GGA-PBE predicts that LuGa3O6 (space group Cm) ((010) in-plane biaxial strain of +2.4%) (remark: doubtful) has a hole conductivity effective mass (directional harmonic mean) of 4.572 mₑ and an E_strained − E_unstrained of 11.14 meV per atom.
r²SCAN gives NaLiCu2S2 (space group Immm) a hole conductivity effective mass (directional harmonic mean) of 1.164 mₑ.
GLLB-SC predicts that lithium niobate-type zinc metagermanate ((10-10) in-plane biaxial strain of +2%) has a hole conductivity effective mass (directional harmonic mean) of 2.601 mₑ.
LDA gives hafnium germanate (space group P-4m2) (remark: doubtful) a hole conductivity effective mass (directional harmonic mean) of 1.490 mₑ.
GGA-PBEsol predicts that Sc2AlGaO6 (space group Cm) (remark: doubtful) has a hole conductivity effective mass (directional harmonic mean) of 1.833 mₑ.
PBE+D3(BJ) predicts that Al2SeS (space group R3m) has a hole conductivity effective mass (directional harmonic mean) of 0.512 mₑ.
LDA gives strontium monoselenide (space group Fm-3m) (strained +2.4% in shear between [001] and [110]) a hole conductivity effective mass (directional harmonic mean) of 0.379 mₑ, an E_strained − E_unstrained of 1.136 meV per atom and a shear component of the stress tensor of 0.529 GPa.
GGA-PBEsol gives cadmium(II) selenide (space group P63mc) (cell parameters taken from CdS) a hole conductivity effective mass (directional harmonic mean) of 0.174 mₑ. In the lab, unstrained CdSe (wurtzite, P63mc) shows a hole mass of 0.63 m_e (density-of-states, valence band v1).
r2SCAN+D3(BJ) gives In4Se3S (space group R3m) ((0001) in-plane biaxial strain of -1.6%) a hole conductivity effective mass (directional harmonic mean) of 0.232 mₑ.
GGA-PBE gives CaSnSe2 (space group R-3m) ((11-20) plane strained biaxially by +2.25%, remaining dimensions unchanged) a hole conductivity effective mass (directional harmonic mean) of 0.293 mₑ, an E_strained − E_unstrained of 9.321 meV per atom and a mean biaxial stress (tension positive) of 2.330 GPa.
GGA-PBEsol gives ScIn3O6 (space group P-3m1) (remark: doubtful) a hole conductivity effective mass (directional harmonic mean) of 2.275 mₑ.
WC gives HfTi3O8 (space group Cmmm) ((010) in-plane biaxial strain of +1.5%) a hole conductivity effective mass (directional harmonic mean) of 2.432 mₑ.